First-principles data

When the band of the bend of OH bonded to Si (2 modes per cell) at the reacting site before the step O-HfI3* + H2S → O-HfI2(SH)* + HI (earlier: HfI4 binds at O-H and loses I as HI) on α-cristobalite SiO2(101) with a single-silanol density of 4.9 nm⁻² (computational cell 1.6 nm² in area) is calculated with r2SCAN+rVV10 (remark: not checked against measurements), the IIR per cell (E ⊥ surface) is 120 km/mol.
We ran r2SCAN+rVV10 on the band of the antisymmetric deformation of CH3 bonded to three Ru (2 modes per cell) at the reacting site before the step Me* → CH2* + H* (earlier: Me is adsorbed alone) on bare Ru(0001) (1.0 nm² cell) (remark: not checked against measurements) and found that its IIR per cell (E ⊥ surface) is 0.0 km/mol.
We ran rev-vdW-DF2 on the band of the antisymmetric deformation of CH3 bonded to Mo and Si (the higher in wavenumber of 2 such; 2 modes per cell) at the reacting site before the step Cl* + SiMe3* → SiMe3Cl (earlier: SiMe3Cl dissociates at its bond to Cl) on bare Mo(110) (1.1 nm² cell) (remark: not checked against measurements) and found that its IIR per cell (E ⊥ surface) is 0.5 km/mol.
When the band of the symmetric Zn-O stretch of OH bonded to two Zn (one mode per cell) at the reacting site after the step O-H* + O-AlCl2* → (O)2AlCl* + HCl (earlier: AlCl3 monomer binds at O-H and loses Cl as HCl) on amorphous InGaZnO4 surface model (OH coverage = 6.9 nm⁻²) (computational cell 1.2 nm² in area) is calculated with DFT (PBEsol) (remark: not checked against measurements; one small patch, and a learned potential made the glass; other bonds also changed, which the equation doesn't show; the product may have lower forms; less sure, as it couples to atoms that were held; rough, from few k-points), the sum of the two in-plane components of the infrared intensity per cell is 60 km/mol.